We ran RPBE on rescaled r²SCAN geometries on a free-standing 0.42 nm thick (110) film of TiAl in P4/mmm (indices of the four-atom cell, 3 atomic layers, both faces Al-terminated, 300 K, current along [1-10]) (remark: not checked against measurements) and found that its ballistic conductance per unit width for a Fermi level shift of -0.2 eV is 5.52 G₀/nm, its ballistic conductance per unit width for a Fermi level shift of -0.1 eV is 4.42 G₀/nm, its ballistic conductance per unit width for a Fermi level shift of +0.1 eV is 4.19 G₀/nm and its ballistic conductance per unit width for a Fermi level shift of +0.2 eV is 4.16 G₀/nm.
We ran ωB97M-V/C-PCM//B3LYP-D4 on Si–Si bond cleavage in the silicon cluster model Si(SiH3)(OH)2-SiH3 by HF and H3O⁺ in aqueous solution (3 further explicit waters, etchant at 1 mol/L, its parts already together, associative path) (remark: this method missed its lab check; the change with temperature is unreliable) and found that its log10(k_Eyring/s⁻¹) per bond at 80 °C with 1 mol/L pre-associated etchant is -5.4.
We ran r²SCAN with HSE06 band edges on interstitial As in Al7BN8 in Cm (an ordered alloy, in the growth that favours it most, with chemical potentials relative to the elements of 0 eV for As) (remark: a lower state may be missing; not checked against measurements) and found that its E_f(q = +2, EF = E_VBM) is 0.64 eV, its E_f(q = +1, EF = E_VBM) is 3.16 eV, its E_f(q = 0, EF = E_VBM) is 6.16 eV, its E_f(q = -1, EF = E_VBM) is 9.42 eV, its E_f(q = -2, EF = E_VBM) is 13.80 eV and its E_f(q = -3, EF = E_VBM) is 18.78 eV.
We ran transition-state theory on rev-vdW-DF2//r²SCAN+rVV10 on Mo(CO)6 adsorbed on a full inhibitor layer of CF3COOH (bound by CF3COOH + OH* → C2O2F3* + H2O; 3.4 per nm²), less one molecule per cell, on OH-terminated amorphous SiO2 (4.1 OH nm⁻²) (1.45 nm² cell) (remark: not checked against measurements; one patch of a glass that a learned potential made; the slab has a lower form; with estimated vibrations) and found that its Arrhenius activation energy of molecular desorption at 250 °C is 0.38 eV, its log10 of the molecular desorption rate constant in s⁻¹ at 150 °C is 11.8 and its log10 of the molecular desorption rate constant in s⁻¹ at 250 °C is 12.7.
We ran HSE06 + Boltzmann transport with a constant mean free path on orthorhombic molybdenum nickel boride (r2SCAN structure, axes a < b < c) (remark: not checked against measurements) and found that its transverse ordinary magnetoresistance Δρ/ρ0 (three-axis mean, B × mean free path = 100 T·nm) is 3.1 %, its transverse ordinary magnetoresistance Δρ/ρ0 (three-axis mean, B × mean free path = 1000 T·nm) is 71 %, its ordinary (orbital) longitudinal magnetoresistance averaged over three axes at a field–mean-free-path product of 100 T nm is 1.4 % and its ordinary (orbital) longitudinal magnetoresistance averaged over three axes at a field–mean-free-path product of 1000 T nm is 25 %.
When the elementary step CH2CCCH2CHC* + * → CH2CCCHCHC* + H* on Ir(211) is calculated with harmonic transition-state theory on RPBE//rev-vdW-DF2, the base-10 logarithm of the forward reaction rate constant in s⁻¹ at 200 °C is 2.6, the base-10 logarithm of the forward reaction rate constant in s⁻¹ at 300 °C is 4.5, the base-10 logarithm of the forward reaction rate constant in s⁻¹ at 400 °C is 5.9 and the common logarithm of the rate constant of the back reaction in s⁻¹ per site, at 300 °C and unit coverages is 2.7.
When an O atom (of a hydroxyl; neighbours In at 2.11 Å (which has 6 O), In at 2.14 Å (6 O); H at 0.980 Å; 0.98 Å from the defect) at interstitial H (charge +1; as a hydroxyl; nearest metals In at 2.6 Å, Zn at 2.6 Å, In at 2.6 Å, Ga at 2.7 Å and Zn at 2.9 Å) in amorphous InGaZnO4 (cooled at 3 K/ps) (1 eV broadening, energy scale calibrated to ZnO's measured peak) is calculated with r²SCAN with a full core hole (remark: not checked against measurements; a learned potential made the glass; includes a lasting rearrangement of the glass), the O K-edge XANES peak height (absolute cross section, peak 1 of 3) is 0.92 Mb, the O K-edge absorption cross section at the 2nd of 3 peaks is 1.33 Mb and the absolute height of the 3rd of 3 oxygen K-edge absorption peaks is 0.35 Mb.
When W_Hf in baddeleyite-type hafnium(IV) oxide (net spin 2 μB at charge -2 and 1 μB at charge -3, in a metastable form at charge -3) is calculated with HSE06 (remark: one charge is never the lowest (negative U); the same atoms are lower as another defect; one charge would lose its carrier to a band; the host also self-traps holes; such energies were too low in their lab check), the vertical transition energy for radiative hole capture, initial charge state -3 is 4.67 eV.
When interstitial fluorine beneath the stepped Mo(321) surface (1.8 F atoms/nm², most stable site 2.15 to 4.3 Å deep) is calculated with RPBE on rescaled rev-vdW-DF2 geometries (remark: the same calculation in rev-vdW-DF2 missed its lab check on pure metals), the E_abs of F (gas ref. HF − 0.5 H2, exothermic negative) is 4.45 eV and the ΔE vs. F(ads) is 6.17 eV.
We ran ωB97M-V/SMD//B3LYP-D4 with 12 explicit outer waters on aqueous-phase [In(C2O4)2(H2O)2]− (octahedral, singlet, ligand bound by 4 carboxyl O; ligand, in any protonation state: oxalate) and found that its sum of IAO charges on the outer-shell water molecules is -0.11 e.
We ran r²SCAN + a wind-force scattering model on the migration of a substitutional Zr impurity atom into a neighboring V_Au in gold in No. 225 (2.92 Å jump with fractional vector 0, 0.5, 0.5) (remark: this method missed its lab check; may depend on the cell's size) and found that its K (= Z*w·ρ, j ∥ jump direction, negative along the electron flow) is -344 micro-ohm cm.
We ran r²SCAN+rVV10 on Hf(OEt)4 adsorbed on bare W(110) (coverage 0.67 per nm², intact) (remark: this method missed its lab check; counts from the monomer, though the vapour can be largely dimers) and found that its adsorption energy, defined as E(adsorbate/surface) − E(surface) − E(free adsorbate) is -4.02 eV.
When the oxidation by aqueous Cl2 of the Si–Si bond in silicon modeled as a Si(SiH3)2(OH)–SiH3 cluster (3 further explicit waters, etchant at 1 mol/L, one-step oxidation) is calculated with LC-ωPBE-D3(BJ)/SMD//B3LYP-D4 (remark: this method missed its lab check; the change with temperature is unreliable), the log10 of the per-bond transition state theory rate in s⁻¹ at 80 °C in 1 M etchant is -1.2.
When a C atom (in C2H6Al; bonded to 3 H and Al, and to Al of the surface) of reacted AlMe2Cl (split into C2H6Al (on Al and O) and Cl (on Al)) on bare amorphous Al2O3 substrate (coverage 0.90 per nm²) is calculated with PBEsol ΔSCF on r²SCAN+rVV10 geometries (remark: its lab check passed, but had no case like this; one small patch, and a learned potential made the glass; other products may be lower), the carbon 1s ionisation energy referred to the adsorbate-free surface's vacuum level after calibration against a single measured line is 290.56 eV.
When aqueous-phase rupture of the Si–O linkage by H2O in titanium silicate modeled as the cluster Si(OH)3-OTi(OH)3 (3 further explicit waters, in pure water, associative path) is calculated with ωB97M-V/SMD//B3LYP-D4 (remark: this method missed its lab check; in ωB97M-V/SMD it lies below a neighboring minimum, so is no barrier from that side; includes the metal's uptake of water; the metal may hold too few waters; forms with a further bridge, which can be much lower, were left out), the G(TS1) − G(separated reactants) for Si–O bond formation with H transfer at 25 °C is 58.1 kJ/mol and the G_rel(TS2) at 25 °C (Si–O bond rupture, isolated reactants = 0) is 64.4 kJ/mol.
We ran r2SCAN on H at an interstitial site in amorphous In-Zn oxide (In:Zn = 5:1 at. ratio) (174-atom sample no. 3) (remark: a learned potential made the glass; not checked against measurements) and found that its mean energy over all O sites relative to the most stable form found, charge +1 is 0.85 eV and its site-to-site energy standard deviation over all O sites, charge +1 is 0.40 eV.
When tetrakis(dimethylamido)hafnium adsorbed on a full inhibitor layer of butylphosphonic acid (bound by BuPO3H2 + H* → PC4H10O3* + H2; 5.1 per nm²) on Si(100)-(2×1), with one H on each dimer atom (1.18 nm² cell) is calculated with r²SCAN+rVV10, the minimum interatomic distance between Hf of the adsorbed molecule and H of the inhibitor layer is 3.11 Å and the z-position of the precursor Hf relative to the top heavy atom of the undisturbed layer is 2.7 Å.
We ran RPBE on r²SCAN+rVV10 geometries on lone aluminum atom on a free-standing one-layer 1T-HfS2 membrane with one missing S atom in the top face (remark: not checked against measurements) and found that its top-to-bottom penetration barrier (Eb) from the as-landed adsorbed state is 2.24 eV and its energy barrier for penetration through the sheet from below, measured from the landing site is 1.91 eV.
We ran r²SCAN+rVV10 on the Al-for-Hf substitution at a (011)-plane 90° domain wall with head-to-tail polarization in the Pca2_1 phase of Hf0.5Zr0.5O2 (a twin that exchanges b and c, by the operation (a,c,b), cations ordered in planes that alternate along a, charge -1, defect at (0, 0, 0) of the non-polar parent's cell, one defect per 75 Å² of wall, wall moving with oxygen staying in its cation tetrahedron) (remark: not checked against measurements; the periodic cell distorts the wall's potential step; the wall slides freely from some places; uncorrected for its images' field, which can attract the wall) and found that its Ea for domain-wall motion past the defect (overall, easy direction) is 0.355 eV and its largest overall uphill energy for the domain wall to get past the defect, harder of the two directions is 0.412 eV.
When Mg_i in indium mononitride is calculated with DD-RSH-CAM, the distance between Mg and its nearest neighbor N in the +2 charge state is 2.10 Å.
We ran r²SCAN+rVV10 on SiMe3(NMe2) adsorbed on hydroxylated wurtzite ZnO(10-10), with 3.0 terminal OH, 3.0 bridging OH and 3.0 H2O per nm² (coverage 0.75 per nm², intact) and found that its O-H(surf)···N hydrogen bond length (shortest, H···N) is 1.82 Å, its largest Si-N bond length change upon adsorption is 0.021 Å and its largest C-N bond length change upon adsorption is 0.010 Å.
When SrTiO3 with the perovskite structure ((001) film at -2% biaxial strain, space group I4cm, pseudocubic axes a ≤ b, single domain at 0 K and fixed strain) is calculated with PBEsol (remark: the same calculation in r2SCAN+rVV10 missed its lab check; the cell is polar, so this may be a frozen ferroelectric's response; omits the quantum motion that keeps real SrTiO3 non-polar), the average static permittivity ⟨εs⟩ is 103, the static relative permittivity along the film normal is 54.2, the static dielectric constant ε0 in the a direction is 128, the b-axis static dielectric constant is 128 and the zero-frequency relative permittivity for E ∥ c is 54.2.
When interstitial H (charge 0; with a neutral H atom or a hole on O) in amorphous In-Ga-Zn oxide (In:Ga:Zn = 1:3:6) is calculated with LAK on r²SCAN geometries (remark: not checked against measurements; a learned potential made the glass; such forms are almost never the stable ones; some sites aren't minima in HSE06; most sites ionize in HSE06), the site-averaged root-mean-square width of the overall ESR hyperfine envelope from In, Ga and H nuclei (11 sites) is 14.7 mT, the rms width of the whole ESR spectrum from In, Ga and H hyperfine splittings (smallest of 11 sites) is 6.5 mT, the second-moment width √M2 of the whole EPR spectrum from In, Ga and H hyperfine couplings (highest of 11 sites) is 23.2 mT and the standard deviation (1σ) across 11 sites of the overall rms ESR linewidth from In, Ga and H hyperfine coupling is 5.3 mT.
When the reaction MoO2Br2 → MoO2Br* + Br* on OH-terminated amorphous Ta2O5 (4.7 OH nm⁻²) (1.27 nm² cell, gas at 10 Pa) is calculated with transition-state theory on r²SCAN+rVV10 (remark: this method missed its lab check on sticking probabilities; a higher saddle may lie on the way; includes a surface proton's move; one patch of a glass that a learned potential made; other bonds change too; the product can fall back, so it assumes a further step that takes 1 s; the saddle may be that of another motion; the slab has a lower form; with estimated vibrations), the log10 of the net rate per site in s⁻¹ at 150 °C, ignoring competing reactions is 4.1, the log10 of the net rate per site in s⁻¹ at 250 °C, ignoring competing reactions is 3.7, the log10 of the net rate per site in s⁻¹ at 350 °C, ignoring competing reactions is 1.2 and the log10 of the net rate per site in s⁻¹ at 450 °C, ignoring competing reactions is -0.9.